Ru₃Pt [P6̄m2, no. 187]; r2SCAN; volume: 14.0 Å³/atom
Ba₂SiSe₂S₂ [P2₁/m, no. 11]; r²SCAN+rVV10; formation energy: -1.83 eV/atom
perovskite LaErO₃; HSE06 (remark: 4f levels left out); calculated band gap: 6.40 eV
K₈Ba₇Nb₈TeS₃₂ [P1, no. 1]; r2SCAN; shear modulus: 11 GPa; Young's modulus: 28 GPa
BaHfGe3O9 [P-6c2]; r2SCAN; hole self-trapping energy: 0.88 eV; depth of the self-trapped hole's level: 2.32 eV
PaVO₅ [Pnma, no. 62]; HSE06 with spin-orbit coupling; excess of the least direct gap over the band gap by HSE06 with spin-orbit coupling: 0.00 eV; narrowing of HSE06's band gap by spin-orbit coupling: 0.15 eV
(101̄)-oriented Ni₈GeSi₇ surface [P1̄, no. 2], NM calculation; r2SCAN; surface energy: 1.84 J/m2
Hg8AlSbSi2Te16 [P-4]; r²SCAN+rVV10; volume: 32.8 Å³/atom
orthorhombic inverse perovskite Ca₃SiO [Pnma, no. 62]; r²SCAN+rVV10; magnetic moment: 0.00 μB/atom
(0001)-oriented RhIrPt surface [P3̄m1, no. 164]; r2SCAN; adsorption energy of whole H2O in r2SCAN: -0.26 eV
NiCd₂ [Fd3̄m, no. 227]; r2SCAN; calculated band gap: 0.00 eV
RuC₂O₂Cl₂ [C2/c, no. 15]; GW (G₀W₀@r²SCAN); calculated band gap: 5.03 eV
W₇Tc₅Zn₂Si₂₂ [Cmmm, no. 65]; r2SCAN; formation energy: -0.37 eV/atom
NbV₃O₁₀ [Pmn2₁, no. 31]; r2SCAN; formation energy: -2.56 eV/atom
Ba2CeO4 [I4/mmm]; r2SCAN; volume: 19.0 Å³/atom
CaZr(PO4)2 [I-4m2]; r2SCAN; density: 3.95 g/cm³; energy above competing phases: 12 meV/atom; cohesive energy: 6.16 eV/atom
GaTiV₂N₂ [P3m1, no. 156]; r2SCAN; formation energy: -1.08 eV/atom
PtCu₂Be₉ [P4̄m2, no. 115]; r2SCAN; density: 6.22 g/cm³; energy above competing phases: 59 meV/atom; cohesive energy: 4.23 eV/atom; states at Fermi level: 0.12 per eV per atom
Ti₃Si₂B₂ [P3̄m1, no. 164]; r2SCAN; formation energy: -0.77 eV/atom
Li3Ni2Al3O8 [C2/m]; r²SCAN+U; shear modulus: 119 GPa; Young's modulus: 292 GPa
strontium peroxide (SrO₂) [C2/c, no. 15]; HSE06; calculated least direct gap: 5.44 eV; density: 4.37 g/cm³; energy above competing phases: -86 meV/atom [experiment: SrO2 (tetragonal, I4/mmm): density = 4.78 g/cm³ (298 K)]
ZnMnSnO₄ [P4₁22, no. 91]; r2SCAN; bulk modulus: 155 GPa
V₉TlSn₇Sb₄ [P6/mmm, no. 191]; a learned potential, on a structure that the potential relaxed and DFT didn't; volume by a learned potential, on a structure that it relaxed and DFT didn't: 21.64 Å³ per atom; formation energy by a learned potential, on a structure that it relaxed and DFT didn't: -0.137 eV per atom; energy above rivals by a learned potential, on a structure that it relaxed and DFT didn't: 63 meV per atom
Zn₇TlAlGe₇As₁₆ [P4̄, no. 81]; HSE06; calculated band gap: 0.61 eV